Simulation summary

Q: What does rev-vdW-DF2 give for Al3B5N8 (space group Amm2, no. 38)?
A: The electron effective mass m* is 0.52 m₀.

Task: estimate the LDA (VWN) result for InAl2PAs2 (space group I-4m2, no. 119).
Answer: electron effective mass m* 0.09 m₀

Q: What does PBE give for Mg2GeO4 (magnesium orthogermanate) (space group P-3m1, no. 164) ((0001) biaxial strain, ε = +0.5%)?
A: The electron effective mass m* is 0.37 m₀.

Task: estimate the MS2 result for AlGaSb2 (space group P3m1).
Answer: electron effective mass m* 0.06 m₀

Task: estimate the rev-vdW-DF2 result for SnPSe3 (space group C2/m, no. 12) (remark: doubtful: the gap is so narrow that the bands may be inverted).
Answer: electron effective mass m* 0.19 m₀

Q: What does PBEsol give for B1 magnesium selenide?
A: The electron effective mass m* is 0.28 m₀.

Q: What does PBE+SOC give for TiSi2O6 (space group C2, no. 5) (remark: doubtful)?
A: The electron effective mass m* is 5.67 m₀.

In experiments on SiO2 (amorphous), the electron mass is 0.5 m_e (film, tunnelling effective mass, thermally grown thin oxide, Fowler-Nordheim tunnelling).
Q: What does LDA give for SiO2 (silica) (space group Fddd, no. 70) ((001) biaxial strain, ε = +1%)?
A: The electron effective mass m* is 0.52 m₀.